When SrFeCO2 in #123 (+1.5% uniaxial strain along [001]) is calculated with CHGNet 0.3.0 (machine-learned potential), the strain energy is 1.810 meV atom⁻¹ and the longitudinal stress in uniaxial tension (+) or compression (−) is 2.892 GPa.
When magnesium zinc aluminum nitride (Mg3Zn3Al4N8) in #5 (+3% uniaxial strain along [010]) is calculated with MACE-MPA-0 (machine-learned potential), the strain energy is 4.911 meV atom⁻¹ and the longitudinal stress in uniaxial tension (+) or compression (−) is 4.495 GPa.